formula & space group & case & theory & maximum dynamically screened moment of a d shell in the paramagnetic state [μ_B] & largest unscreened (instantaneous) d-shell local moment [μ_B] \\
\hline
Mn3Sn2 & Pnma & biaxial ε_∥ = -0.75%, (001) plane & PBEsol+DMFT & 2.668 & 3.056 \\